DFT results

[DD-RSH-CAM] MgCaSrAsP (Cmc21, #36): calculated minimum direct band gap = 2.087 eV
[HSE06] Pt3Ba2 (R-3m, #166) (remark: without LO-TO splitting): top zone-centre optical mode = 192 cm-1
[r2SCAN] AlPt2TiSr (I-4m2, #119): unit cell dimension a = 4.200 angstrom, lattice constant c = 11.47 angstrom, density ρ = 9.072 g/cm³, mean nearest-neighbour distance = 2.713 angstrom
[HSE06] CdSn5S6 (C2/m, #12): calculated minimum direct band gap = 0.732 eV